Computed values

Rh(111) (clean), band of the rock of NH2 bonded to N and Rh (mixed with the twist of NH2 bonded to N and Rh; bend of NH bonded to N and two Rh; one mode per cell) at the reacting site after the step N2H4 → NHNH2* + H* (N2H4 dissociates at a bond to H), in-plane cell area of 1.0 nm²; PBEsol (remark: not checked against measurements; the product may have lower forms); per-cell infrared absorption intensity for light polarized normal to the surface: 0.0 km/mol
α-cristobalite SiO2(101) with 4.9 single silanols per nm², band of the rock of CH3 bonded to C (the lower in wavenumber of 2 such; 2 modes per cell) at the reacting site after the step O-H* + Hf(MeCp)2Me(OMe) → O-Hf(MeCp)2Me* + MeOH, 1.6 nm² cell; rev-vdW-DF2 (remark: not checked against measurements; the product may have lower forms); per-cell infrared absorption intensity for light polarized normal to the surface: 2.1 km/mol
Si$_{0.5}$Ge$_{0.5}$(100)-(2×1) slab whose dimer atoms each carry one Cl, N atom (in FN; bonded to F, and to Si and Ge of the surface) of reacted NF3 (split into FN (on Ge and Si), F (on Si) and F (on Ge)), coverage 0.82 × 10¹⁴ cm⁻²; HSE06 ΔSCF on r2SCAN+rVV10 geometries (remark: not checked against measurements; one random arrangement of the alloy; other products may be lower; less sure, as electrons probably drifted into a level that the hole pulls down); ΔBE(N 1s) vs. gas-phase NF$_3$ (reference N bonded to 3 F): -9.52 eV
Zn-on-Al substitutional defect near the amorphous Al$_2$O$_3$/amorphous InGa$_3$Zn$_2$O$_8$ heterointerface, site in the amorphous Al$_2$O$_3$ film, 0.2 Å off interface 2, CN = 4 (O); HISS (remark: one site in one model; involves a charge at which the stack's own anions bond to each other; the same calculation in HSE06 missed its lab check); (+1/-1) charge transition level above the VBM of amorphous InGa$_3$Zn$_2$O$_8$: 2.00 eV
diamond cubic Si (Fd-3m), Au on Si's site next to In on Si's site, charge 0, spin 1, about C3v symmetry, nucleus: Si with 4 Si at 2.35 to 2.36 Å, 7.73 Å from the atom with the most spin, mean of 6 alike; HSE06 (remark: the ground state is unsure); Voronoi spin population of the atom: 0.012 electrons; s-orbital spin population in the atom's PAW sphere: 0.001 electrons; PAW-sphere p spin population of the atom: 0.005 electrons; N$_d$↑ − N$_d$↓ in the atom's PAW sphere: 0.001 electrons
tetragonal niobium trialuminide (NbAl$_3$) (I4/mmm, tetragonal), point defect Pt$_\text{Nb}$; PBEsol on r2SCAN geometries (remark: not checked against measurements); defect formation energy of dissolved Pt, chemical potentials fixed by bulk Pt and bulk Nb: 0.33 eV
O diffusion into the Sc-terminated ScSi(010) surface, axes c < a < b, the most weakly bound atom of an adsorbed layer of 5.2 O atoms/nm² (3 per cell), with the others left on the surface, from its most stable site up to 2.15 Å deep to that 2.15 to 4.3 Å deep; rev-vdW-DF2 (remark: not checked against measurements; the saddle leads to a state with a displaced host atom); ZPE-uncorrected overall barrier: 0.88 eV
reaction Ru(C6H6)(chd)* → Ru(C6H6)* + chd* on Ru(10-15) precovered with 5.9 O per nm², 1.69 nm² cell, chd: 1,3-cyclohexadiene; harmonic transition-state theory on r2SCAN+rVV10//rev-vdW-DF2 (remark: the same calculation in rev-vdW-DF2 missed its lab check on clean surfaces' barriers; the layer rearranges into a higher form than its reference, and a lower one may exist; an adsorbate's ring lies on the surface, and has nearly left its metal; the barrier may be far too high, as the path may not begin at the reactant's lowest pose; the search may have missed a lower arrangement of the layer; no saddle was found on the path; may be too fast, as any rise to the separated fragments isn't counted); log10 k$_f$(200 °C) in s⁻¹: 5.2; log10 k$_f$(300 °C) in s⁻¹: 7.0; log10 k$_f$(400 °C) in s⁻¹: 8.3
monoclinic gallia, point defect Ir$_\text{Ga}$, charge +2, spin 1, on the Ga site with 6 O at a mean 2.00 Å, about Cs symmetry, nucleus: O with 1 Ir at 1.91 Å and 2 Ga at 1.92 Å, 1.91 Å from the atom with the most spin; HSE06; PAW-sphere p spin population of the atom: 0.155 electrons
a-HfO$_2$/a-Al$_2$O$_3$ stack, O atom (bonded to 2 Al at 1.74 to 1.76 Å with an angle of 112°; 3.4 Å from the defect's centre; 4.8 Å into the amorphous Al2O3 from the other interface) at an O vacancy (charge 0; 5.1 Å into the amorphous Al2O3 from the interface) in a stack; HSE06 ΔSCF (remark: atoms' shifts narrowly missed their lab check; one small model of the interface); O 1s core-level shift with respect to the mean binding energy in the interior of a-Al$_2$O$_3$ without the defect: -0.50 eV
amorphous In-Zn-O with In:Zn = 1:5, Zn atom (bonded to 3 O; to 4 O without the defect; 1.71 Å from the defect) at an O vacancy with one H 2.7 Å away (charge -1; as H on metal; the missing O was bonded to 4 Zn; the metals nearest to the vacant site are Zn at 1.6 Å, Zn at 1.7 Å, Zn at 1.7 Å, Zn at 2.8 Å and Zn at 3.1 Å); r2SCAN (remark: not checked against measurements; a learned potential made the glass; metals trap two of the electrons, and in HSE06 such forms are almost never as stable as charge +1; without the cell's charged background, about 0.2 eV higher per unit of positive charge; with the core hole its sign may differ); initial-state Zn 1s core-level binding energy shift relative to the Zn average in the defect-free film: 0.89 eV; initial-state Zn 1s core-level binding energy shift relative to the same atom in the defect-free structure: 0.77 eV
amorphous HfO$_2$ bearing 6.7 OH groups per square nanometer, O atom (in C9H21O3Ti; bonded to C and Ti; accepting an H bond from O; one of 2 alike) of the adsorbed product of the step O-H* + Ti(OiPr)4 → O-Ti(OiPr)3* + iPrOH, coverage 0.84 × 10¹⁴ cm⁻²; HSE06 ΔSCF on r2SCAN+rVV10 geometries (remark: its lab check passed, but had no case like this; one small patch, and a learned potential made the glass; the product may have lower forms); O 1s BE (vs. E$_{vac}$ of the adsorbate-free surface, one-point calibration to experiment): 535.32 eV; O 1s binding energy shift relative to the substrate peak: 0.97 eV
Er-substituted Pbca Hf$_{0.5}$Zr$_{0.5}$O$_2$ (antipolar orthorhombic), Er/(all cations) = 6.25%, compensating O vacancy site fraction = 1.56%, on a (001) polar-phase template at 0% epitaxial strain, in its own energetically favored orientation, one Hf$_{15}$Zr$_{15}$Er$_2$O$_{63}$ quasirandom configuration; HSE06 on r2SCAN+rVV10 geometries (remark: not checked against measurements; 4f levels left out); highest occupied level relative to that of the polar Pca2_1 film, aligned at the anions: -0.09 eV; E$_{CBM}$ − E$_{CBM}$(polar Pca21 film), aligned at the anions: 0.03 eV
amorphous 2:1:3 indium-gallium-zinc oxide, O atom (of a hydroxyl; neighbours Zn at 1.97 Å (which has 4 O), Zn at 1.97 Å (4 O), Zn at 2.10 Å (4 O); H at 0.986 Å; 0.99 Å from the defect) at interstitial H (charge +1; as a hydroxyl; nearest metals Zn at 2.4 Å, Zn at 2.5 Å, Zn at 2.6 Å, Ga at 2.9 Å and Zn at 3.2 Å), spectral broadening 1 eV, measured ZnO peak used as the energy calibration standard; r2SCAN with a full core hole (remark: not checked against measurements; a learned potential made the glass; includes a lasting rearrangement of the glass); absorption cross-section at the only O K-edge peak: 1.59 Mb
perovskite SrTiO3 with 4 Ba for Sr in 8 formula units, one quasi-random cell, (111) film clamped to the lattice of SrRuO3, space group Cc, pseudocubic axes a ≤ b ≤ c, single domain at 0 K and fixed strain; LDA (remark: the same calculation in r2SCAN+rVV10 missed its lab check; functionals disagree over twofold along one direction; for one orientation of the dopants; the cell is polar, so this may be a frozen ferroelectric's response; omits the quantum motion that keeps real SrTiO3 non-polar); mean zero-frequency dielectric permittivity ε(0): 360; static k value in the film thickness direction: 318; ε$_a$(0): 352; b-axis static dielectric constant: 352; total (ionic + electronic) dielectric constant in the c direction: 377
InMe3 adsorbed on GaN(10-10), with one F on each top Ga and one H on each top N, coverage 1.01 per nm², reacted: split into InC2H6F (with F from the surface, on F) and CH3 (on Ga), 1 In-C bond opened; HSE06-D3//r2SCAN+rVV10 (remark: not checked against measurements; other products may be lower); adsorption energy of the reacted state relative to the gas-phase molecule (negative if exothermic): -1.86 eV
zinc-blende indium(III) phosphide (F$\bar{4}$3m, cubic), nearest-neighbor Cd$_\text{In}$–P$_\text{In}$ pair, charge +1, Cs symmetry, local vibrational mode: the 5th highest of 9 found about its light atoms, mostly of atoms other than the defect's P, in a phonon gap; r2SCAN (remark: further local modes may be missing); fraction of the mode's kinetic energy on one P atom 2.27 Å from the defect P (largest among 3 such atoms): 0.27; proportion of the mode's vibrational kinetic energy localised on one P neighbour 2.27 Å from the P of the defect (2nd highest of 3 such neighbours): 0.25; 3rd largest fractional contribution to the kinetic energy of the mode among the 3 phosphorus atoms 2.27 Å from the defect's phosphorus atom: 0.23; fractional contribution to the mode kinetic energy from one P neighbor 2.23 Å from the defect's P: 0.15
zinc-blende ZnS (F$\bar{4}$3m, cubic), point defect Cl$_\text{S}$, charge +1, atom: S with 4 Zn at 2.29 to 2.36 Å, 3.8 Å from the defect; r2SCAN; ground-state partial charge on sulfur from Bader analysis: -0.93 e; defect-induced change in the Bader charge on sulfur: 0.01 e
cubic Al$_3$InAs$_4$ (P$\bar{4}$3m, cubic), point defect Sn$_\text{As}$, atomically ordered alloy; DD-RSH-CAM (remark: this method missed its lab check); trap level E$_t$ − E$_v$ (+/0): 0.36 eV; donor ionization energy (+/0): 1.90 eV; acceptor ionization energy (0/−): 0.80 eV; trap depth E$_c$ − E$_t$ (0/−): 1.46 eV
TiAl3 (I4/mmm), Cr on Al's site, the lowest of the inequivalent sites; RPBE on r2SCAN geometries (remark: not checked against measurements); defect formation energy of dissolved Cr, chemical potentials fixed by bulk Cr and bulk Al: 1.32 eV
reaction MoH2(EtCp)2* → MoH2(cyclo[C(CH2CH2)CHCHCHCH])(EtCp)* + H* on Mo(110) precovered with 9.1 O per nm², in-plane cell area 1.75 nm²; r2SCAN+rVV10//rev-vdW-DF2 (remark: the same calculation in rev-vdW-DF2 missed its lab check on clean surfaces' barriers); E$_{TS}$ − E(gas-phase reactant): -2.98 eV; ΔΔE_TS (covered − clean, each vs. gas phase): 1.53 eV
cubic aluminum antimonide (AlSb) (F$\bar{4}$3m, cubic), substitutional Cu on the Al site at the Sb-core 30° Shockley partial, Burgers vector 1/6⟨112⟩, line along ⟨110⟩, glide plane (111), core structure: glide set, with its core atoms paired along the line, one defect per 17.5 Å of line; r2SCAN (remark: not checked against measurements); +1/0 charge-state transition energy in the bulk crystal, away from the dislocation, referenced to the bulk valence band edge: 0.01 eV; 0/-1 charge-state transition energy in the bulk crystal, away from the dislocation, referenced to the bulk valence band edge: 0.18 eV; -1/-2 charge-state transition energy in the bulk crystal, away from the dislocation, referenced to the bulk valence band edge: 0.51 eV
hydroxylated bixbyite In2O3(111), with 3.4 bridging OH per nm², C atom (in C4H10Ga; bonded to 2 H, C and Ga; C-C 1.53 Å, C-Ga 1.98 Å) of the adsorbed product of the step O-H* + GaEt3 → O-GaEt2* + C2H6, coverage 0.56 per nm²; PBEsol ΔSCF on r2SCAN+rVV10 geometries (remark: its lab check passed, but had no case like this; the product may have lower forms); C 1s BE (vs. E$_{vac}$ of the adsorbate-free surface, one-point calibration to experiment): 288.38 eV
short-circuited W(110)/Hf$_{0.5}$Zr$_{0.5}$O$_2$(001)/W(110) capacitor with a polar Pca2_1 film, 8 cation planes thick, ordered alloy, bcc W strained to fit the film, single domain, polarization counted from cubic fluorite, with Sn in place of all the outermost cations at its top interface, polarized away from the top interface; r2SCAN+rVV10 (remark: not checked against measurements; an interface reacted); film-center-to-bulk ratio of out-of-plane polarization: 94 %